DFT results

| Compound | Symmetry | System | Functional | Remark | Result | observed |
|---|---|---|---|---|---|---|
| Pb2GeSiO8 | P3 | at the lattice parameters of Sn2GeSiO8 | HSE06@PBE | - | calculated Eg (direct) 3.066 eV | - |
| boron nitride (BN) | Fmm2 | -2.4% strain applied along the [100] axis | HSE | - | calculated electronic band gap 4.56 eV | unstrained BN (hexagonal (h-BN), P63/mmc): band gap 5.8 eV (reflection) |
| BaAlSiH | P3m1 | - | PET-OMat-S (machine-learned potential) | - | ΔHf -0.43 eV/atom | - |
| MoSSe | P63mc | - | PBE+D3(BJ) | - | lattice parameter a 3.211 Å; unit-cell parameter c 12.36 Å; D_calc 6.228 g/cm3; average nearest-neighbor distance ⟨dNN⟩ 2.444 Å | - |
| Na2CrFeO4 | Imma | - | PBE+U | - | lattice parameter a 6.218 Å; length of lattice vector b 6.240 Å; unit-cell parameter c 8.804 Å | - |
| TiWO5 | Cc | +0.8% equibiaxial strain in (100) | PBE+U | - | harmonic average of the effective mass of holes over crystal directions 3.295 mₑ | - |
| PbZnSSe | P3m1 | - | GGA-PBEsol | doubtful: the cell is unstable against strain in DFT | single-crystal elastic constant C11 75.16 GPa; single-crystal elastic constant C12 30.56 GPa; single-crystal elastic constant C13 17.63 GPa; single-crystal elastic constant C33 47.90 GPa; single-crystal elastic constant C44 -17.07 GPa | - |
| β-brass (CuZn) | Pm-3m | -2.4% equibiaxial strain in (110) | revTPSS | - | density of states N(E) averaged over approximately EF ± 0.2 eV 0.241 states/eV per atom; average vF 13.08 10⁵ m/s | - |
| molybdenum ditelluride (MoTe2) | - | two-dimensional crystal | PBE0@PBE | - | E_vac − E_CBM 3.01 eV | - |
| TaNbP2 | Imm2 | +2.25% uniaxial strain along [010] | HSEsol | - | calculated electronic band gap 0.00 eV | - |
| Y4PN3 | Pm-3m | - | optB88-vdW | - | ΔHf -1.82 eV/atom | - |
| Ba5Ni4NO13 | Pm | - | PBE+U | - | lattice parameter a 9.195 Å; length of lattice vector b 3.989 Å; unit-cell parameter c 9.205 Å; lattice angle β of the conventional cell 90.00 deg | - |